When Co₃PdFe₂ in #156 is calculated with r2SCAN, the magnetic moment per atom is 1.88 μB per atom. We ran PBEsol on SrSc₂HfO₆ in #44 (+1.5% biaxial strain in the (001) plane, other dimensions held) and found that its electron effective mass m* is 1.38 mₑ.